crystal, system, theory, remark, harm. freq. [cm-1]
α-cristobalite SiO2(101) with 4.9 single silanols per nm², "band of the O-H stretch of OH bonded to Si (one mode per cell) at the reacting site after the step O-HfBr3* + H → O-HfBr2* + HBr (earlier: HfBr4 binds at O-H and loses Br as HBr), 1.6 nm² cell", rev-vdW-DF2, such values missed their lab check in r2SCAN+rVV10; the product may have lower forms, 3691